Calculated properties

Crystal  Case  Method  Remark  ΔM_spin of the FM slab upon adsorption [μB per molecule]
pristine (0001) facet of Co  ordered monolayer of the thiol C11H24S (R-SH → RS* + ½ H2, R = undecyl), 5.44 molecules per square nanometre, with 2 in the computational cell  r2SCAN+rVV10 on rev-vdW-DF2 geometries  not checked against measurements; uncertain by about 0.2 μB  0.0